Calculated properties

| Crystal | Space group | Functional | Remark | E_mix (ref. SiGe and SiSn, both Cm) [meV atom⁻¹] |
|---|---|---|---|---|
| Si3Sn2Ge | Cm | r2SCAN | doubtful: it includes the strain energy of another functional's geometry | 5.665 |